DFT results

CaMnWO6 (space group P312) / BEEF-vdW / net magnetic moment μ: 0.33 μB per atom
Co$_{4}$FeRu (space group No. 47) / PBEsol+SOC / net magnetic moment μ: 1.21 μB per atom
Au$_{2}$Cr (space group No. 139), +2.4% uniaxial strain along [001], other dimensions held / PBEsol / net magnetic moment μ: 0.00 μB per atom
Cu$_{4}$PtNi$_{3}$ (space group No. 10) / PBEsol / net magnetic moment μ: 0.02 μB per atom